When molybdenum (Mo) in Im-3m (in compression along [111], other stresses relaxed) is calculated with DFT-r2SCAN (remark: past the first instability in r2SCAN), the stiffness of the softest long-wavelength acoustic wave (at 12% compressive strain) is 62.2 GPa, the stiffness of the softest long-wavelength acoustic wave (at 20% compressive strain) is -32.2 GPa and the stiffness of the softest long-wavelength acoustic wave (at 30% compressive strain) is -338.1 GPa.
When zirconium diboride (ZrB2) in P6/mmm (AlB2-type structure, in shear on (0001) along [1-100], other stresses relaxed) is calculated with DFT-r2SCAN (remark: past the first instability in r2SCAN), the stiffness of the softest long-wavelength acoustic wave (at 24.5% shear strain) is 24.2 GPa.
We ran DFT-r2SCAN on ruthenium metal (Ru) in P63/mmc (in tension along [10-11], other stresses relaxed) and found that its stiffness of the softest long-wavelength acoustic wave (at 8.8% tensile strain) is 39.9 GPa.
When carbon (C) in P63/mmc (graphitic structure, in tension along [2-1-10], other stresses relaxed) is calculated with r2SCAN+rVV10, the stiffness of the softest long-wavelength acoustic wave (at 22.5% tensile strain) is 3.7 GPa.
We ran DFT-r2SCAN on rhodium metal (Rh) in Fm-3m (under a constant hydrostatic tension of 2 GPa, in tension along [100], other stresses relaxed, stress and strain counted from the hydrostatic state) (remark: run without spin, though a magnetic state lies lower at the highest stress) and found that its stiffness of the softest long-wavelength acoustic wave (at 10% tensile strain) is 77.1 GPa.
When tungsten (W) in Im-3m (in shear on (123) along [-1-11], other stresses relaxed) is calculated with DFT-r2SCAN, the stiffness of the softest long-wavelength acoustic wave (at 17.5% shear strain) is -0.7 GPa.
When Ir in Fm-3m (in tension along [210], other stresses relaxed) is calculated with DFT-r2SCAN (remark: past the first instability in r2SCAN), the stiffness of the softest long-wavelength acoustic wave (at 8.8% tensile strain) is 49.9 GPa.
We ran DFT-r2SCAN on silicon dioxide (SiO2) in P3121 (α-quartz structure, in biaxial tension in (11-20), equal strains in the plane, free along its normal) and found that its stiffness of the softest long-wavelength acoustic wave (at 14% biaxial strain) is 36.8 GPa, its stiffness of the softest long-wavelength acoustic wave (at 22% biaxial strain) is 25.4 GPa and its stiffness of the softest long-wavelength acoustic wave (at 24% biaxial strain) is 21.2 GPa.
We ran DFT-r2SCAN on cobalt disilicide (CoSi2) in Fm-3m (fluorite-type structure, in uniaxial strain normal to (110), lateral lattice held) (remark: past the first instability in r2SCAN) and found that its stiffness of the softest long-wavelength acoustic wave (at 15% tensile strain) is -17.4 GPa and its stiffness of the softest long-wavelength acoustic wave (at 18% tensile strain) is -242.1 GPa.
When gallium(III) oxide (Ga2O3) in C2/m (β-gallia-type structure, axes b < c < a, β = 104°, in tension along [101], other stresses relaxed) is calculated with DFT-r2SCAN, the stiffness of the softest long-wavelength acoustic wave (at 10.9% tensile strain) is 12.4 GPa.
We ran DFT-r2SCAN on cerium dioxide (CeO2) in Fm-3m (fluorite-type structure, in shear on (111) along [11-2], other stresses relaxed) (remark: past the first instability in r2SCAN) and found that its stiffness of the softest long-wavelength acoustic wave (at 21% shear strain) is 19.4 GPa, its stiffness of the softest long-wavelength acoustic wave (at 24.5% shear strain) is 6.2 GPa and its stiffness of the softest long-wavelength acoustic wave (at 28% shear strain) is -11.8 GPa.
When purple gold (AuAl2) in Fm-3m (fluorite-type structure, in shear on (001) along [100], other stresses relaxed) is calculated with DFT-r2SCAN (remark: the structure may change to another form before the highest stress), the stiffness of the softest long-wavelength acoustic wave (at 17.5% shear strain) is 8.8 GPa.
When Si in Fd-3m (in biaxial tension in (111), equal strains in the plane, free along its normal) is calculated with DFT-r2SCAN, the stiffness of the softest long-wavelength acoustic wave (at 16% biaxial strain) is 27.4 GPa.
When GaAs in F-43m (in uniaxial strain normal to (110), lateral lattice held) is calculated with DFT-r2SCAN, the stiffness of the softest long-wavelength acoustic wave (at 21% tensile strain) is 8.0 GPa.
When germanium (Ge) in Fd-3m (under a constant hydrostatic tension of 2 GPa, in shear on (111) along [11-2], other stresses relaxed, stress and strain counted from the hydrostatic state) is calculated with DFT-r2SCAN, the stiffness of the softest long-wavelength acoustic wave (at 24.5% shear strain) is 7.0 GPa.
When titanium disilicide (TiSi2) in Fddd (C54 structure, axes b < a < c, in biaxial tension in (001), equal strains in the plane, free along its normal) is calculated with DFT-r2SCAN, the stiffness of the softest long-wavelength acoustic wave (at 14% biaxial strain) is 32.4 GPa.
When magnesia (MgO) in Fm-3m (in shear on (110) along [1-10], other stresses relaxed) is calculated with DFT-r2SCAN, the stiffness of the softest long-wavelength acoustic wave (at 14% shear strain) is 55.0 GPa.
We ran DFT-r2SCAN on Al in Fm-3m (under a constant hydrostatic tension of 2 GPa, in tension along [111], other stresses relaxed, stress and strain counted from the hydrostatic state) and found that its stiffness of the softest long-wavelength acoustic wave (at 10% tensile strain) is 17.3 GPa and its stiffness of the softest long-wavelength acoustic wave (at 15% tensile strain) is 9.4 GPa.
When LN (LiNbO3) in R3c (LiNbO3-type structure, in tension along [10-10], other stresses relaxed) is calculated with DFT-r2SCAN, the stiffness of the softest long-wavelength acoustic wave (at 8.8% tensile strain) is 6.7 GPa.
When tantalum trialuminide (TaAl3) in I4/mmm (D022 structure, in tension along [110], other stresses relaxed) is calculated with DFT-r2SCAN, the stiffness of the softest long-wavelength acoustic wave (at 15% tensile strain) is 31.3 GPa.
When Cu in Fm-3m (in compression along [110], other stresses relaxed) is calculated with DFT-r2SCAN (remark: past the first instability in r2SCAN), the stiffness of the softest long-wavelength acoustic wave (at 8% compressive strain) is -10.4 GPa, the stiffness of the softest long-wavelength acoustic wave (at 12% compressive strain) is -39.3 GPa, the stiffness of the softest long-wavelength acoustic wave (at 20% compressive strain) is -134.3 GPa and the stiffness of the softest long-wavelength acoustic wave (at 30% compressive strain) is -401.7 GPa.
When gallium(III) phosphide (GaP) in F-43m (in tension along [110], other stresses relaxed) is calculated with DFT-r2SCAN, the stiffness of the softest long-wavelength acoustic wave (at 22.5% tensile strain) is 5.4 GPa.
We ran DFT-r2SCAN on NiAl in Pm-3m (in tension along [111], other stresses relaxed) and found that its stiffness of the softest long-wavelength acoustic wave (at 10% tensile strain) is 21.6 GPa and its stiffness of the softest long-wavelength acoustic wave (at 12.5% tensile strain) is 17.0 GPa.
When Al2O3 in R-3c (corundum-type structure, in compression along [10-10], other stresses relaxed) is calculated with DFT-r2SCAN (remark: past the first instability in r2SCAN), the stiffness of the softest long-wavelength acoustic wave (at 20% compressive strain) is -18.0 GPa, the stiffness of the softest long-wavelength acoustic wave (at 22% compressive strain) is -43.6 GPa and the stiffness of the softest long-wavelength acoustic wave (at 25% compressive strain) is -87.0 GPa.
We ran DFT-r2SCAN on ruthenium aluminide (RuAl) in Pm-3m (in tension along [111], other stresses relaxed) (remark: run without spin, though a magnetic state lies lower at the highest stress) and found that its stiffness of the softest long-wavelength acoustic wave (at 10% tensile strain) is 56.2 GPa and its stiffness of the softest long-wavelength acoustic wave (at 12.5% tensile strain) is 40.2 GPa.
We ran DFT-PBEsol on iron (Fe) in Im-3m (in tension along [111], other stresses relaxed) and found that its stiffness of the softest long-wavelength acoustic wave (at 15% tensile strain) is 26.5 GPa and its stiffness of the softest long-wavelength acoustic wave (at 22.5% tensile strain) is 3.1 GPa.
When MoSi2 in I4/mmm (C11b structure, in biaxial tension in (100), equal strains in the plane, free along its normal) is calculated with DFT-r2SCAN, the stiffness of the softest long-wavelength acoustic wave (at 6% biaxial strain) is 121.4 GPa and the stiffness of the softest long-wavelength acoustic wave (at 8% biaxial strain) is 87.3 GPa.
When calcium fluoride (CaF2) in Fm-3m (fluorite-type structure, in shear on (001) along [110], other stresses relaxed) is calculated with DFT-r2SCAN, the stiffness of the softest long-wavelength acoustic wave (at 14% shear strain) is 24.0 GPa and the stiffness of the softest long-wavelength acoustic wave (at 17.5% shear strain) is 18.7 GPa.
When indium(III) antimonide (InSb) in F-43m (in tension along [100], other stresses relaxed) is calculated with DFT-r2SCAN, the stiffness of the softest long-wavelength acoustic wave (at 27.5% tensile strain) is 1.8 GPa.
We ran DFT-r2SCAN on tantalum metal (Ta) in Im-3m (under a constant hydrostatic tension of 2 GPa, in tension along [111], other stresses relaxed, stress and strain counted from the hydrostatic state) (remark: the structure may change to another form before the highest stress; past the first instability in r2SCAN) and found that its stiffness of the softest long-wavelength acoustic wave (at 20% tensile strain) is 21.4 GPa and its stiffness of the softest long-wavelength acoustic wave (at 32.5% tensile strain) is -9.7 GPa.
We ran DFT-r2SCAN on InP in F-43m (in uniaxial strain normal to (110), lateral lattice held) and found that its stiffness of the softest long-wavelength acoustic wave (at 21% tensile strain) is 8.5 GPa.
We ran DFT-r2SCAN on hafnium mononitride (HfN) in Fm-3m (in tension along [100], other stresses relaxed) (remark: past the first instability in r2SCAN) and found that its stiffness of the softest long-wavelength acoustic wave (at 8.8% tensile strain) is 55.6 GPa.